Simulation summary

HISS gives Pb_{Zr} in monoclinic zirconia (μ_tot(q = +1) = 1 μB, μ_tot(q = 0) = 0 μB) (remark: such values missed their lab check) an effective mode energy in charge state +1, one-dimensional +1/0 configuration coordinate of 33 meV, a Franck–Condon shift d_FC in charge state 0, from the geometry of charge state +1 of 1.41 eV, a Huang–Rhys S of the final charge state 0 after a vertical transition at the geometry of charge state +1 of 35, an effective mode energy in charge state 0, one-dimensional +1/0 configuration coordinate of 36 meV and a 0 K emission peak width (FWHM) for capture of a CBM electron by the +1 charge state of 0.58 eV.
DD-r²SCAN gives Rh_{Ti} in rutile titanium dioxide (P4₂/mnm, No. 136) (μ_tot(q = +2) = 3 μB, μ_tot(q = +1) = 2 μB) (remark: depends on the cell's size; such values missed their lab check) an effective mode energy in charge state +2, one-dimensional +2/+1 configuration coordinate of 28 meV, a Franck–Condon shift d_FC in charge state +1, from the geometry of charge state +2 of 0.82 eV, a Huang–Rhys S of the final charge state +1 after a vertical transition at the geometry of charge state +2 of 28, an effective mode energy in charge state +1, one-dimensional +2/+1 configuration coordinate of 23 meV and a 0 K emission peak width (FWHM) for capture of a CBM electron by the +2 charge state of 0.44 eV.
r2SCAN meta-GGA predicts that the V_{In}-Si_{Ga} complex in InGaZnO₄ (IGZO) (P2/m, No. 10) (with an ordered cation distribution, In sublattice site surrounded by 6 O at 2.19 Å on average, net spin moment 1 μB when the charge is -1 and 0 μB when it is -2) (remark: such values missed their lab check) has an effective mode energy in charge state -1, one-dimensional -1/-2 configuration coordinate of 27 meV, a Franck–Condon shift d_FC in charge state -2, from the geometry of charge state -1 of 0.40 eV, a Huang–Rhys S of the final charge state -2 after a vertical transition at the geometry of charge state -1 of 7.9, an effective mode energy in charge state -2, one-dimensional -1/-2 configuration coordinate of 32 meV and a 0 K emission peak width (FWHM) for capture of a CBM electron by the -1 charge state of 0.36 eV.
r2SCAN meta-GGA gives Ru on Zn's site in wurtzite ZnO (P63mc) (net spin 1 μB at charge +3 and 0 μB at charge +2) (remark: one charge would lose its carrier to a band; such values missed their lab check) an effective mode energy in charge state +3, one-dimensional +3/+2 configuration coordinate of 28 meV, a Franck–Condon shift d_FC in charge state +2, from the geometry of charge state +3 of 0.68 eV, a Huang–Rhys S of the final charge state +2 after a vertical transition at the geometry of charge state +3 of 18, an effective mode energy in charge state +2, one-dimensional +3/+2 configuration coordinate of 31 meV and a 0 K emission peak width (FWHM) for capture of a CBM electron by the +3 charge state of 0.41 eV.
r2SCAN meta-GGA gives the Hᵢ-N_{O} complex in bixbyite indium oxide (Ia3̄, No. 206) (total magnetic moment 0 μB for q = +2 and 1 μB for q = +1, metastable configuration at q = +2) (remark: one charge is never the lowest (negative U); one vibration describes it poorly; such values missed their lab check) an effective mode energy in charge state +2, one-dimensional +2/+1 configuration coordinate of 54 meV and an effective mode energy in charge state +1, one-dimensional +2/+1 configuration coordinate of 36 meV.
r2SCAN meta-GGA predicts that the Hᵢ-F_{O} complex in α-alumina (R3̄c, No. 167) (total magnetic moment 1 μB for q = +3 and 0 μB for q = +2, metastable configuration at q = +3) (remark: the pair isn't bound at some charges; one charge would lose its carrier to a band; such values missed their lab check) has an effective mode energy in charge state +3, one-dimensional +3/+2 configuration coordinate of 48 meV, a Franck–Condon shift d_FC in charge state +2, from the geometry of charge state +3 of 1.29 eV, a Huang–Rhys S of the final charge state +2 after a vertical transition at the geometry of charge state +3 of 18, an effective mode energy in charge state +2, one-dimensional +3/+2 configuration coordinate of 62 meV and a 0 K emission peak width (FWHM) for capture of a CBM electron by the +3 charge state of 0.79 eV.
r2SCAN meta-GGA predicts that the Ta_{Hf}-Ba_{Hf} complex in monoclinic hafnium oxide (μ_tot(q = +2) = 1 μB, μ_tot(q = +1) = 0 μB) (remark: one charge would lose its carrier to a band; such values missed their lab check) has an effective mode energy in charge state +2, one-dimensional +2/+1 configuration coordinate of 20 meV, a Franck–Condon shift d_FC in charge state +1, from the geometry of charge state +2 of 1.17 eV, a Huang–Rhys S of the final charge state +1 after a vertical transition at the geometry of charge state +2 of 35, an effective mode energy in charge state +1, one-dimensional +2/+1 configuration coordinate of 28 meV and a 0 K emission peak width (FWHM) for capture of a CBM electron by the +2 charge state of 0.56 eV.
HSE06 hybrid DFT predicts that Ga_{Sn} in cassiterite (tin dioxide) (total magnetic moment 2 μB for q = +1 and 1 μB for q = 0, metastable configuration at q = 0) (remark: such values missed their lab check) has an effective mode energy in charge state +1, one-dimensional +1/0 configuration coordinate of 26 meV, a Franck–Condon shift d_FC in charge state 0, from the geometry of charge state +1 of 1.33 eV, a Huang–Rhys S of the final charge state 0 after a vertical transition at the geometry of charge state +1 of 38, an effective mode energy in charge state 0, one-dimensional +1/0 configuration coordinate of 30 meV and a 0 K emission peak width (FWHM) for capture of a CBM electron by the +1 charge state of 0.52 eV.